orthorhombic B2Ru | DFT (PBEsol) | density of states within about 0.2 eV of the Fermi level: 0.217 states/eV per atom
hcp Zr, (0001) face, t_film = 7.7 Å | DFT (PBEsol) | density of states within about 0.2 eV of the Fermi level: 1.635 states/eV per atom
trigonal vanadium molybdenum nitride VMoN2 in P-3m1, (10-10) face, t_film = 4.8 Å | DFT-LDA | density of states within about 0.2 eV of the Fermi level: 0.592 states/eV per atom
Ag, (0001) surface slab, film thickness ~7 Å | DFT (PBE) (remark: doubtful) | density of states within about 0.2 eV of the Fermi level: 0.305 states/eV per atom
tetragonal ClFe2P in P4mm, 2D form, 4 ML | rev-vdW-DF2 | density of states within about 0.2 eV of the Fermi level: 0.673 states/eV per atom | spin polarisation near the Fermi level: -21.60 % | largest spin moment on one atom: 2.161 μB
Cu, (111) face, t_film = 4.2 Å | PBE+D3 | density of states within about 0.2 eV of the Fermi level: 0.344 states/eV per atom
tetragonal palladium nickel silicide PdNiSi2 in P4mm, (110) face, t_film = 6.8 Å | DFT (PBE) | density of states within about 0.2 eV of the Fermi level: 0.329 states/eV per atom
FeB-type SiTi, (100) face, t_film = 9.7 Å | DFT (PBE) | density of states within about 0.2 eV of the Fermi level: 0.540 states/eV per atom
monoclinic Ge2Si2TaTi in C2, (100) face, t_film = 8.5 Å | WC | density of states within about 0.2 eV of the Fermi level: 0.551 states/eV per atom
tetragonal intermetallic NiIn2 in I4/mcm, (101) face, t_film = 4.2 Å | r2SCAN meta-GGA (remark: doubtful) | density of states within about 0.2 eV of the Fermi level: 0.789 states/eV per atom
TiSe in Pnma, (001) surface, 6.2 Å film | DFT (PBE) | density of states within about 0.2 eV of the Fermi level: 0.914 states/eV per atom
epsilon-FeSi-type NiSi, (001) face, t_film = 11.3 Å | DFT (PBEsol) | density of states within about 0.2 eV of the Fermi level: 0.364 states/eV per atom
rhombohedral intermetallic Fe3Ni2 in R-3m | DFT (PBE) | density of states within about 0.2 eV of the Fermi level: 1.094 states/eV per atom | spin polarisation near the Fermi level: -65.91 % | largest spin moment on one atom: 2.649 μB [measured: Fe0.6Ni0.4 (alloy, Fm-3m): ordered moment 2.44 μB (polycrystal, for Fe, 298 K, disordered, neutron scattering)]
monoclinic GePt2Si in P21/m | DFT (PBEsol) | density of states within about 0.2 eV of the Fermi level: 0.247 states/eV per atom
NaTl-type AlLi, (110) face, t_film = 11.2 Å | DFT (PBEsol) | density of states within about 0.2 eV of the Fermi level: 0.239 states/eV per atom
Nb, (311) face, t_film = 4.5 Å | DFT (PBEsol) | density of states within about 0.2 eV of the Fermi level: 1.321 states/eV per atom
Pt2Mo-type VNi2 in Immm, (010) surface, 3.5 Å film | r2SCAN meta-GGA | density of states within about 0.2 eV of the Fermi level: 1.893 states/eV per atom
PtSn4 in Ccce, (110) surface, 8.5 Å film | DFT (PBEsol) | density of states within about 0.2 eV of the Fermi level: 0.483 states/eV per atom
hexagonal potassium molybdenum silver carbide KMo2AgC2 in P-6m2, (11-20) face, t_film = 7.8 Å | DFT (PBEsol) | density of states within about 0.2 eV of the Fermi level: 0.493 states/eV per atom
cubic Fe in Im-3m | DFT (PBEsol) | density of states within about 0.2 eV of the Fermi level: 0.890 states/eV per atom | mean Fermi velocity: 4.358 10⁵ m/s | spin polarisation near the Fermi level: 44.95 % | largest spin moment on one atom: 2.091 μB [measured: ordered moment 2.2 μB (for Fe, polarized neutron diffraction)]
CrB-type NbB in Cmcm, (001) surface, 4.7 Å film | r2SCAN meta-GGA | density of states within about 0.2 eV of the Fermi level: 0.348 states/eV per atom
tetragonal tantalum vanadium tungsten silicide TaVWSi6 in I4mm, (110) face, t_film = 6.8 Å | BLYP | density of states within about 0.2 eV of the Fermi level: 0.817 states/eV per atom
Zintl phase NaTl, (001) face, t_film = 7.5 Å | DFT (PBE) (remark: doubtful) | density of states within about 0.2 eV of the Fermi level: 0.582 states/eV per atom
Sr, (10-10) surface slab, ~11 Å thick, outermost Sr replaced by Pb | DFT (PBEsol) (remark: doubtful: the average over energy may be far from the value at the Fermi level itself, and can even change the other way) | density of states within about 0.2 eV of the Fermi level: 1.128 states/eV per atom